First-principles data

We ran r²SCAN on Mg substituting for Ca in scheelite-type CaMoO4 [I41/a] (1 in 8) and found that its a-axis lattice constant is 5.197 angstrom, its lattice parameter c is 11.28 angstrom, its mean distance between the dopant and its 8 nearest neighbours is 2.342 angstrom and its volume change per atom is -2.029 %. We ran r²SCAN on SnAs (tin arsenide) [I4mm, tetragonal] and found that its a-axis lattice constant is 3.967 angstrom, its lattice parameter c is 6.361 angstrom, its D_calc is 6.423 g/cc, its avg. NN distance r_NN is 2.704 angstrom and its shortest interatomic distance is 2.704 angstrom. We ran GGA-PBEsol on Zr replacing Ti (next to 12 Co, 2 Ta and 2 Ti) in intermetallic Ti2TaMoCo8 [Pmm2, orthorhombic] (1 in every 4 substituted) and found that its a-axis lattice constant is 4.664 angstrom, its b lattice parameter is 4.675 angstrom, its lattice parameter c is 6.613 angstrom, its mean distance between the dopant and its 16 nearest neighbours is 2.816 angstrom and its volume change per atom is 1.533 %. When Pd replacing Au (next to 3 Au) in Ba2Au3Ge (barium gold germanide) [Pmm2, orthorhombic] (4.17% Pd doping) is calculated with r²SCAN, the a-axis lattice constant is 4.418 angstrom, the b lattice parameter is 4.700 angstrom, the lattice parameter c is 8.103 angstrom, the mean distance between the dopant and its 3 nearest neighbours is 2.779 angstrom and the volume change per atom is -0.379 %. We ran rev-vdW-DF2 on MoOCl4 [I4, tetragonal] and found that its a-axis lattice constant is 8.312 angstrom, its lattice parameter c is 3.974 angstrom, its D_calc is 3.069 g/cc, its avg. NN distance r_NN is 2.106 angstrom and its mean shortest distance from Cl to any other atom is 2.302 angstrom. When CuTiO3 (copper titanium oxide) [P-1, triclinic] is calculated with r²SCAN, the a-axis lattice constant is 4.895 angstrom, the b lattice parameter is 5.101 angstrom and the lattice parameter c is 5.250 angstrom. When Ba replacing Rb in Rb2NiF5 (rubidium nickel fluoride) [P4/mmm, tetragonal] (1 in every 8 substituted) is calculated with r²SCAN, the a-axis lattice constant is 5.955 angstrom, the lattice parameter c is 4.003 angstrom, the mean distance between the dopant and its 10 nearest neighbours is 2.793 angstrom and the volume change per atom is -1.477 %. When Ga2Al3O8 [C2/m] is calculated with r²SCAN, the a-axis lattice constant is 9.728 angstrom, the b lattice parameter is 5.710 angstrom, the lattice parameter c is 4.897 angstrom, the D_calc is 4.580 g/cc, the avg. NN distance r_NN is 1.855 angstrom and the angle β between the conventional lattice vectors a and c is 111.8 degrees. We ran HSE on Te substituting for Ge (site 2 of 3) in CaGeO3 wollastonite [P-1] (1 in 6) and found that its a-axis lattice constant is 7.284 angstrom, its b lattice parameter is 7.476 angstrom, its lattice parameter c is 8.277 angstrom, its mean distance between the dopant and its 4 nearest neighbours is 1.971 angstrom and its volume change per atom is -0.791 %. When S replacing Te (next to 1 Be) in BeCd4Te5 (beryllium cadmium telluride) [Cm, monoclinic] (1 in every 15 substituted) is calculated with r²SCAN, the a-axis lattice constant is 7.750 angstrom, the b lattice parameter is 22.40 angstrom, the lattice parameter c is 4.450 angstrom, the average distance from the dopant site to its nearest neighbor is 2.093 angstrom and the volume change per atom is -2.251 %. When In on a lattice site in Al [I4/mmm, tetragonal] (1 in every 36 substituted) is calculated with r²SCAN, the a-axis lattice constant is 2.827 angstrom, the lattice parameter c is 4.052 angstrom, the mean distance between the dopant and its 12 nearest neighbours is 2.908 angstrom and the volume change per atom is 1.706 %. We ran r²SCAN on Bi replacing Se (site 3 of 3) in Cd5ZnS3Se3 [R3, rhombohedral] (1 in every 12 substituted) and found that its a-axis lattice constant is 7.245 angstrom, its lattice parameter c is 20.77 angstrom, its mean distance between the dopant and its 4 nearest neighbours is 2.801 angstrom and its volume change per atom is 1.076 %. When P replacing Sb in Ga7As5Sb2 [Imm2, orthorhombic] (1 in every 4 substituted) is calculated with r²SCAN, the a-axis lattice constant is 4.071 angstrom, the b lattice parameter is 28.48 angstrom, the lattice parameter c is 5.739 angstrom, the mean distance between the dopant and its 4 nearest neighbours is 2.389 angstrom and the volume change per atom is -2.558 %. When As replacing Si (site 4 of 5) in ordered Ge0.2Si0.8 [I-4m2, tetragonal] (6.25% As doping) is calculated with r²SCAN, the a-axis lattice constant is 3.887 angstrom, the lattice parameter c is 27.42 angstrom, the mean distance between the dopant and its 4 nearest neighbours is 2.461 angstrom and the volume change per atom is 0.469 %. When LaCrF6 [Fm-3m] is calculated with HSE, the a-axis lattice constant is 8.469 angstrom, the D_calc is 3.334 g/cc, the avg. NN distance r_NN is 1.960 angstrom and the mean shortest distance from F to any other atom is 1.908 angstrom. When ZnAl2Se3Te [P1, triclinic] is calculated with HSE, the a-axis lattice constant is 5.707 angstrom, the b lattice parameter is 5.742 angstrom and the lattice parameter c is 6.785 angstrom. We ran r²SCAN on ScCu5 [F-43m] and found that its a-axis lattice constant is 6.814 angstrom. When P substituting for O (site 6 of 8) in Al2TaNbO8 [Cm] (12.5% P) is calculated with r²SCAN, the a-axis lattice constant is 12.15 angstrom, the b lattice parameter is 3.748 angstrom, the lattice parameter c is 7.137 angstrom, the mean distance between the dopant and its 2 nearest neighbours is 2.304 angstrom and the volume change per atom is 10.01 %. We ran r²SCAN on eta-Ti3N2 and found that its a-axis lattice constant is 2.997 angstrom and its lattice parameter c is 21.50 angstrom. When O substituting for N (site 6 of 7) in Hf5ZrVN7 [R3m] (14.3% O) is calculated with r²SCAN (remark: not the ground state; doubtful), the a-axis lattice constant is 3.175 angstrom, the lattice parameter c is 54.23 angstrom, the mean distance between the dopant and its 6 nearest neighbours is 2.322 angstrom and the volume change per atom is 0.119 %. When Sn2Ge7C3 [Cm, monoclinic] is calculated with r²SCAN, the a-axis lattice constant is 16.33 angstrom, the b lattice parameter is 3.732 angstrom and the lattice parameter c is 7.459 angstrom. When Y2MnCuC [P4/mmm] is calculated with r²SCAN (remark: not the ground state), the a-axis lattice constant is 4.948 angstrom and the lattice parameter c is 3.847 angstrom. We ran r²SCAN on intermetallic Y4Rh3Pt [P4/mmm, tetragonal] and found that its a-axis lattice constant is 4.838 angstrom and its lattice parameter c is 6.913 angstrom. We ran r²SCAN on Ge replacing Al (site 4 of 4) in intermetallic CaMg3Al8 [P3m1, trigonal] (1 in every 24 substituted) and found that its a-axis lattice constant is 5.508 angstrom, its lattice parameter c is 8.727 angstrom, its mean distance between the dopant and its 12 nearest neighbours is 2.965 angstrom and its volume change per atom is -0.040 %.